rhombohedral YAl3O6 (R3), [0001] axis strained uniaxially by -3.6% / MACE-MPA-0 (machine-learned potential) / lowest optical phonon at the zone centre (negative if imaginary): 150.0 cm⁻¹
tetragonal KScRu2O6 (P4/mmm) / DFT (PBE) / density of states within about 0.2 eV of the Fermi level: 0.564 states/eV per atom
cubic double perovskite ScPb2TaO6 / DFT-LDA / formation energy: -2.73 eV per atom
trigonal As4Ga3AlN8 (P3m1) / DFT (PBEsol) / volume: 13.8 Å³ per atom
WMo2 (P-3m1) / EAM (force field) / volume: 15.8 Å³ per atom
trigonal Ga3AsSb2 (P3m1) / DFT (PBEsol) (remark: doubtful) / elastic constant C44: 26.75 GPa / Poisson's ratio (Hill average): 0.251 / Vickers hardness (empirical estimate): 5.039 GPa / longitudinal speed of sound in a polycrystal: 4.270 km/s / transverse speed of sound in a polycrystal: 2.464 km/s / elastic Debye temperature: 272.9 K
orthorhombic TiNbO4 (Pca21) / MACE-MPA-0 (machine-learned potential) / bulk modulus: 165 GPa
orthorhombic Ba2FeVO6 (Pmm2) / DFT (PBE) / magnetic moment: 0.40 μB per atom
B1 tin carbide / r2SCAN meta-GGA / bulk modulus: 149 GPa
rutile SnO2 (P42/mnm) / r2SCAN meta-GGA / hole mass (harmonic mean over directions): 1.422 m_e
K2LiOs2O6 (R-3) / SevenNet-l3i5 (machine-learned potential) / lowest optical phonon at the zone centre (negative if imaginary): 76.41 cm⁻¹
orthorhombic HfZrSi2O8 (C222) / DFT (PBE) (remark: doubtful) / electron effective mass: 1.23 electron masses
Mo2SSe3, two-dimensional (2D) nanosheet, -1.6% equibiaxial in-plane strain / GFN1-xTB (tight binding) / energy relative to the unstrained cell: 5.120 meV/atom / mean in-plane stress, positive in tension: -1.641 N/m
antiperovskite Cr3GaN / DFT (PBEsol) / lattice constant a: 3.777 Å / density: 7.385 g/cm³ / mean distance to the nearest neighbour: 2.045 Å / shortest distance from N to its first shell of neighbours: 1.889 Å / longest distance from N to its first shell of neighbours: 1.889 Å; vs lab value: a = 3.868 Å (cubic)
monoclinic MgZnO2 (C2/m) / PET-MAD-S 1.6 (machine-learned potential) / volume: 9.5 Å³ per atom
trigonal Nb2S3Se (P3m1) / PBE+D3(BJ) / formation energy: -1.11 eV per atom
trigonal LiAu2 (P-3m1) / DFT (PBEsol) / density of states within about 0.2 eV of the Fermi level: 0.253 states/eV per atom / mean Fermi velocity: 11.93 10⁵ m/s / shear modulus (Hill average): 28.61 GPa / Young's modulus (Hill average): 78.93 GPa / elastic constant C11: 192.8 GPa / elastic constant C12: 128.6 GPa
orthorhombic lead iron tantalate (Pmm2), biaxial ε∥ = -2%, (010) plane / DFT (PBE) (remark: not the ground state) / calculated band gap: 0.00 eV
trigonal Ge4S3SeTe4 (P3m1), lattice fixed to that of Sn4S3SeTe4 / DFT (PBE) / calculated band gap: 0.00 eV
tetragonal HfZrSe4 (I-4m2), at p = 4.5 GPa / MS2 / volume: 23.8 Å³ per atom
trigonal InGaAs2 (P3m1) / DFT (PBEsol) / volume: 25.5 Å³ per atom
cubic ZnCuRh4O8 (F-43m) / MS2 / calculated band gap: 0.00 eV
cubic lead fluoride, biaxial ε∥ = +2.4%, (001) plane / WC+SOC / hole mass (harmonic mean over directions): 4.208 m_e
rhombohedral Ba2NCl (R-3m) / PET-OMAD-S (machine-learned potential) / volume: 27.0 Å³ per atom